- orthorhombic Na2Ga2GeS6 in Fdd2, No. 43, p-type carriers: r²SCAN + spin-orbit coupling Seebeck coefficient (1e+18 cm⁻³ doping, 600 K) 736 μV/K, Seebeck coefficient (1e+19 cm⁻³ doping, 600 K) 538 μV/K, Seebeck coefficient (1e+20 cm⁻³ doping, 600 K) 344 μV/K, Seebeck coefficient (1e+21 cm⁻³ doping, 600 K) 170 μV/K
- monoclinic CdZn2O3 in Cc, No. 9, p-type carriers: HSE06 + spin-orbit coupling Seebeck coefficient (1e+18 cm⁻³ doping, 600 K) 758 μV/K, Seebeck coefficient (1e+19 cm⁻³ doping, 600 K) 559 μV/K, Seebeck coefficient (1e+20 cm⁻³ doping, 600 K) 362 μV/K, Seebeck coefficient (1e+21 cm⁻³ doping, 600 K) 175 μV/K